Calculated properties

compound  system  theory  remark  result
non-crystalline In–Ga–Zn oxide with [In]:[Ga]:[Zn] = 3:1:1  O atom (bonded to 3 In and 1 Zn at 2.10 to 2.23 Å), defect-free, quenched sample 8  LAK on r²SCAN geometries  such values missed their lab check; a learned potential made the glass  oxygen-17 quadrupolar coupling C_Q -2.39 MHz
2H-AlN  Si atom occupying an Al lattice site neighboring a B atom occupying an Al lattice site, charge 0, spin 1/2, about C1 symmetry, nucleus: Al with 4 N at 1.88 to 1.95 Å, 3.21 Å from the atom with the most spin  r²SCAN on HSE06 geometries  the isotropic part lacks core polarization  isotropic component of the aluminum-27 hyperfine interaction 92.3 MHz; b(²⁷Al) = (A∥ − A_iso)/2 3.14 MHz